Calculated properties

- amorphous In-Zn oxide (In:Zn = 2:1), O atom (bonded to 1 In and 3 Zn; 2.49 Å from the defect) at an O vacancy (charge +2; the missing O was bonded to 1 In and 3 Zn; nearest metals Zn at 2.0 Å, Zn at 2.0 Å, Zn at 2.3 Å, In at 2.7 Å and In at 3.3 Å): r²SCAN (remark: such values missed their lab check; a learned potential made the glass) ¹⁷O quadrupolar coupling constant C_Q 2.52 MHz, EFG tensor asymmetry 0.64
- amorphous In-Ga-Zn oxide (In:Ga:Zn = 1:2:1), O atom (bonded to 1 In, 1 Ga and 2 Zn; 3.28 Å from the defect) at interstitial H (charge -1; as H on metal; nearest metals Ga at 1.6 Å, Zn at 2.1 Å, Ga at 2.7 Å, Ga at 3.1 Å and Ga at 3.2 Å): HSE06 on r2SCAN geometries (remark: such values missed their lab check; a learned potential made the glass; usually not the lowest form at this charge; includes a lasting rearrangement of the glass; the sign means little, as η is near 1) ¹⁷O quadrupolar coupling constant C_Q -3.86 MHz
- amorphous form of InGaZnO4, O atom (bonded to 2 In, 1 Ga and 1 Zn; 3.49 Å from the defect) at interstitial H (charge -1; as a hydroxyl; nearest metals Ga at 2.3 Å, Ga at 2.4 Å, Zn at 2.4 Å, In at 2.6 Å and Zn at 2.7 Å): HSE06 on r2SCAN geometries (remark: such values missed their lab check; a learned potential made the glass; it may ionize in a larger cell; metals trap two of the electrons, and in HSE06 such forms are almost never as stable as charge +1; includes a lasting rearrangement of the glass) ¹⁷O quadrupolar coupling constant C_Q -2.97 MHz
- amorphous form of Ga2O3, O atom (bonded to 3 Ga; 2.62 Å from the defect) at interstitial H (charge +1; as a hydroxyl; nearest metals Ga at 2.2 Å, Ga at 2.3 Å, Ga at 2.6 Å, Ga at 2.9 Å and Ga at 2.9 Å): LAK on r2SCAN geometries (remark: such values missed their lab check; a learned potential made the glass; includes a lasting rearrangement of the glass) ¹⁷O quadrupolar coupling constant C_Q 4.75 MHz
- amorphous oxide with a metal composition of In:Ga:Zn = 1:1:2, O atom (bonded to 2 In, 1 Ga and 1 Zn; 3.40 Å from the defect) at interstitial H (charge -1; as a hydroxyl; nearest metals Zn at 2.5 Å, In at 2.6 Å, Zn at 2.6 Å, Zn at 2.9 Å and Zn at 3.0 Å): r²SCAN (remark: such values missed their lab check; a learned potential made the glass; it may ionize in a larger cell; metals trap two of the electrons, and in HSE06 such forms are almost never as stable as charge +1; includes a lasting rearrangement of the glass; the sign means little, as η is near 1) ¹⁷O quadrupolar coupling constant C_Q 3.27 MHz, EFG tensor asymmetry 0.95
- amorphous oxide with a metal composition of In:Ga:Zn = 4:1:1, O atom (bonded to 2 In and 1 Ga; 3.34 Å from the defect) at interstitial H (charge -1; as H on metal; nearest metals In at 1.8 Å, In at 2.5 Å, In at 2.9 Å, Zn at 3.3 Å and Zn at 3.5 Å): r²SCAN (remark: such values missed their lab check; a learned potential made the glass; usually not the lowest form at this charge; includes a lasting rearrangement of the glass; the sign means little, as η is near 1) ¹⁷O quadrupolar coupling constant C_Q -2.68 MHz, EFG tensor asymmetry 0.91
- amorphous oxide with a metal composition of In:Ga:Zn = 5:1:3, O atom (bonded to 1 In, 1 Ga and 1 Zn; 3.22 Å from the defect) at an O vacancy (charge +2; the missing O was bonded to 2 In, 1 Ga and 1 Zn; nearest metals In at 2.3 Å, In at 2.3 Å, Zn at 2.5 Å, Ga at 2.9 Å and In at 3.3 Å): LAK on r2SCAN geometries (remark: such values missed their lab check; a learned potential made the glass; the structure isn't a minimum in HSE06; includes a lasting rearrangement of the glass) ¹⁷O quadrupolar coupling constant C_Q 5.33 MHz
- gallium zinc oxide (amorphous, 1 Ga per 5 Zn), O atom (bonded to 1 Ga and 2 Zn; 2.92 Å from the defect) at an O vacancy holding one H (charge -1; as H on metal; the missing O was bonded to 4 Zn; nearest metals Zn at 1.4 Å, Zn at 1.6 Å, Zn at 1.8 Å, Zn at 2.2 Å and Zn at 3.6 Å): HSE06 on r2SCAN geometries (remark: such values missed their lab check; a learned potential made the glass; metals trap two of the electrons, and in HSE06 such forms are almost never as stable as charge +1; the sign means little, as η is near 1) ¹⁷O quadrupolar coupling constant C_Q -4.95 MHz
- amorphous oxide with a metal composition of In:Ga:Zn = 2:3:1, O atom (neighbours Ga at 1.79 Å (which has 4 O), Ga at 2.00 Å (5 O), In at 2.13 Å (5 O); 2.48 Å from the defect) at interstitial H (charge -1; as H on metal; nearest metals Ga at 1.8 Å, In at 2.0 Å, Ga at 2.8 Å, Ga at 3.0 Å and Ga at 3.2 Å): HSE06 on r2SCAN geometries (remark: such values missed their lab check; a learned potential made the glass; usually not the lowest form at this charge; the sign means little, as η is near 1) ¹⁷O quadrupolar coupling constant C_Q -4.04 MHz, EFG tensor asymmetry 0.99
- amorphous oxide with a metal composition of In:Ga:Zn = 2:2:1, O atom (bonded to 3 Ga; 2.62 Å from the defect) at interstitial H (charge -1; as H on metal; nearest metals In at 2.0 Å, Ga at 2.1 Å, In at 2.2 Å, Ga at 2.6 Å and Ga at 3.0 Å): r²SCAN (remark: such values missed their lab check; a learned potential made the glass; usually not the lowest form at this charge) ¹⁷O quadrupolar coupling constant C_Q 6.16 MHz, EFG tensor asymmetry 0.53
- amorphous oxide with a metal composition of In:Ga:Zn = 2:1:3, O atom (bonded to 3 In and 1 Zn at 2.07 to 2.37 Å), quenched sample no. 2, free of defects: r²SCAN (remark: such values missed their lab check; a learned potential made the glass) ¹⁷O quadrupolar coupling constant C_Q 2.79 MHz, EFG tensor asymmetry 0.29
- amorphous In-Zn oxide (In:Zn = 1:2), O atom (bonded to 4 Zn; 2.90 Å from the defect) at an O vacancy (charge 0; the missing O was bonded to 1 In and 3 Zn; nearest metals In at 1.9 Å, Zn at 2.0 Å, Zn at 2.5 Å, Zn at 2.6 Å and Zn at 3.3 Å): HSE06 on r2SCAN geometries (remark: such values missed their lab check; a learned potential made the glass; the structure isn't a minimum in HSE06; includes a lasting rearrangement of the glass; the sign means little, as η is near 1) ¹⁷O quadrupolar coupling constant C_Q 2.17 MHz
- amorphous oxide with a metal composition of In:Ga:Zn = 1:3:2, O atom (bonded to 1 In, 1 Ga and 2 Zn; 2.63 Å from the defect) at interstitial H (charge -1; as H on metal; nearest metals Zn at 1.7 Å, Zn at 1.7 Å, Zn at 2.4 Å, Zn at 3.1 Å and In at 3.1 Å): HSE06 on r2SCAN geometries (remark: such values missed their lab check; a learned potential made the glass; usually not the lowest form at this charge) ¹⁷O quadrupolar coupling constant C_Q 1.56 MHz
- amorphous oxide with a metal composition of In:Ga:Zn = 10:1:1, O atom (neighbours In at 2.11 Å (which has 6 O), In at 2.12 Å (4 O), In at 2.20 Å (5 O), In at 2.20 Å (6 O); 2.68 Å from the defect) at an O vacancy holding one H (charge +1; as H on metal; the missing O was bonded to 4 In; nearest metals In at 2.2 Å, In at 2.2 Å, In at 2.3 Å, In at 2.3 Å and In at 3.4 Å): LAK on r2SCAN geometries (remark: such values missed their lab check; a learned potential made the glass) ¹⁷O quadrupolar coupling constant C_Q -1.89 MHz, EFG tensor asymmetry 0.80
- indium gallium oxide (amorphous, 2 In per 1 Ga), O atom (bonded to 3 In and 1 Ga; 2.15 Å from the defect) at an O vacancy (charge 0; the missing O was bonded to 1 In and 2 Ga; nearest metals In at 1.7 Å, Ga at 1.8 Å, Ga at 2.5 Å, Ga at 3.3 Å and In at 3.4 Å): LAK on r2SCAN geometries (remark: such values missed their lab check; a learned potential made the glass; includes a lasting rearrangement of the glass; the sign means little, as η is near 1) ¹⁷O quadrupolar coupling constant C_Q -2.63 MHz
- amorphous oxide with a metal composition of In:Ga:Zn = 2:1:2, O atom (bonded to 1 In, 1 Ga and 2 Zn; 3.95 Å from the defect) at an O vacancy holding one H (charge -1; as H on metal; the missing O was bonded to 2 Ga and 1 Zn; nearest metals Zn at 1.7 Å, Ga at 1.8 Å, Ga at 2.6 Å, Zn at 2.9 Å and In at 3.2 Å): HSE06 on r2SCAN geometries (remark: such values missed their lab check; a learned potential made the glass; it may ionize in a larger cell; metals trap two of the electrons, and in HSE06 such forms are almost never as stable as charge +1; includes a lasting rearrangement of the glass) ¹⁷O quadrupolar coupling constant C_Q 3.86 MHz
- amorphous oxide with a metal composition of In:Ga:Zn = 1:1:4, O atom (bonded to 1 In, 1 Ga and 1 Zn; 3.09 Å from the defect) at interstitial H (charge -1; as H on metal; nearest metals Zn at 1.7 Å, In at 2.0 Å, Zn at 2.4 Å, Zn at 3.1 Å and Ga at 3.3 Å): r²SCAN (remark: such values missed their lab check; a learned potential made the glass; usually not the lowest form at this charge) ¹⁷O quadrupolar coupling constant C_Q 5.10 MHz, EFG tensor asymmetry 0.31
- amorphous In-Zn oxide (In:Zn = 1:1), O atom (bonded to 3 In and 1 Zn; to 4 In without the defect; 1.55 Å from the defect) at an O vacancy (charge +2; the missing O was bonded to 3 In and 1 Zn; nearest metals Zn at 2.1 Å, In at 2.2 Å, In at 2.5 Å, In at 2.7 Å and Zn at 3.4 Å): HSE06 on r2SCAN geometries (remark: such values missed their lab check; a learned potential made the glass) ¹⁷O quadrupolar coupling constant C_Q -2.44 MHz
- amorphous In-Ga-Zn oxide (In:Ga:Zn = 3:1:1), O atom (bonded to 1 Ga and 2 Zn; 3.08 Å from the defect) at an O vacancy holding one H (charge +1; as H on metal; the missing O was bonded to 2 In and 1 Zn; nearest metals In at 1.9 Å, In at 2.2 Å, Zn at 3.0 Å, Ga at 3.2 Å and In at 3.7 Å): LAK on r2SCAN geometries (remark: such values missed their lab check; a learned potential made the glass; includes a lasting rearrangement of the glass; the sign means little, as η is near 1) ¹⁷O quadrupolar coupling constant C_Q -3.96 MHz
- amorphous oxide with a metal composition of In:Ga:Zn = 4:2:3, O atom (bonded to 3 In and 1 Zn; 2.53 Å from the defect) at an O vacancy (charge 0; the missing O was bonded to 4 In; nearest metals In at 2.2 Å, In at 2.2 Å, In at 2.4 Å, In at 2.4 Å and In at 3.1 Å): LAK on r2SCAN geometries (remark: such values missed their lab check; a learned potential made the glass) ¹⁷O quadrupolar coupling constant C_Q 5.09 MHz
- amorphous oxide with a metal composition of In:Ga:Zn = 3:1:2, O atom (bonded to 1 In, 1 Ga and 1 Zn; 3.87 Å from the defect) at an O vacancy holding one H (charge +1; as H on metal; the missing O was bonded to 3 In and 1 Zn; nearest metals Zn at 1.7 Å, In at 2.2 Å, In at 2.5 Å, In at 2.6 Å and In at 3.4 Å): HSE06 on r2SCAN geometries (remark: such values missed their lab check; a learned potential made the glass; includes a lasting rearrangement of the glass) ¹⁷O quadrupolar coupling constant C_Q -5.00 MHz
- gallium zinc oxide (amorphous, 2 Ga per 1 Zn), O atom (bonded to 2 Ga and 1 Zn; 3.84 Å from the defect) at an O vacancy (charge 0; the missing O was bonded to 3 Ga; nearest metals Ga at 1.4 Å, Ga at 1.6 Å, Ga at 2.3 Å, Ga at 3.4 Å and Zn at 3.4 Å): HSE06 on r2SCAN geometries (remark: such values missed their lab check; a learned potential made the glass; the sign means little, as η is near 1) ¹⁷O quadrupolar coupling constant C_Q -4.59 MHz
- amorphous oxide with a metal composition of In:Ga:Zn = 2:1:1, O atom (of a hydroxyl; neighbours Ga at 1.87 Å (which has 4 O), Ga at 1.94 Å (6 O); H at 1.007 Å; 1.01 Å from the defect) at interstitial H (charge +1; as a hydroxyl; nearest metals Ga at 2.3 Å, In at 2.4 Å, Ga at 2.5 Å, Ga at 2.8 Å and In at 3.0 Å): r²SCAN (remark: such values missed their lab check; a learned potential made the glass) ¹⁷O quadrupolar coupling constant C_Q 5.95 MHz, EFG tensor asymmetry 0.39
- amorphous form of In2O3, O atom (bonded to 4 In at 2.11 to 2.36 Å), quenched sample no. 2, free of defects: r²SCAN (remark: such values missed their lab check; a learned potential made the glass) ¹⁷O quadrupolar coupling constant C_Q 3.91 MHz, EFG tensor asymmetry 0.75
- indium gallium oxide (amorphous, 3 In per 1 Ga), O atom (bonded to 4 In; 2.49 Å from the defect) at interstitial H (charge -1; as H on metal; nearest metals In at 1.8 Å, In at 1.9 Å, Ga at 3.1 Å, In at 3.2 Å and In at 3.4 Å): HSE06 on r2SCAN geometries (remark: such values missed their lab check; a learned potential made the glass; usually not the lowest form at this charge; includes a lasting rearrangement of the glass) ¹⁷O quadrupolar coupling constant C_Q -3.08 MHz
- amorphous oxide with a metal composition of In:Ga:Zn = 1:3:6, O atom (bonded to 2 Ga and 1 Zn at 1.86 to 1.98 Å), quenched sample no. 4, free of defects: r²SCAN (remark: such values missed their lab check; a learned potential made the glass) ¹⁷O quadrupolar coupling constant C_Q 5.00 MHz, EFG tensor asymmetry 0.18
- amorphous In-Ga oxide (In:Ga = 1:1), O atom (neighbours Ga at 1.82 Å (which has 4 O), In at 2.11 Å (6 O), In at 2.14 Å (5 O); 3.94 Å from the defect) at interstitial H (charge -1; as H on metal; nearest metals In at 1.8 Å, Ga at 2.3 Å, Ga at 2.9 Å, In at 3.0 Å and Ga at 3.2 Å): r²SCAN (remark: such values missed their lab check; a learned potential made the glass; usually not the lowest form at this charge) ¹⁷O quadrupolar coupling constant C_Q 4.40 MHz, EFG tensor asymmetry 0.02
- amorphous In-Zn oxide (In:Zn = 1:3), O atom (neighbours Zn at 1.97 Å (which has 3 O), In at 2.10 Å (5 O), In at 2.21 Å (6 O), Zn at 2.23 Å (4 O); 2.64 Å from the defect) at an O vacancy holding one H (charge +1; as H on metal; the missing O was bonded to 4 Zn; nearest metals Zn at 1.7 Å, Zn at 2.0 Å, Zn at 2.4 Å, Zn at 2.6 Å and Zn at 3.4 Å): r²SCAN (remark: such values missed their lab check; a learned potential made the glass; includes a lasting rearrangement of the glass) ¹⁷O quadrupolar coupling constant C_Q 4.20 MHz, EFG tensor asymmetry 0.80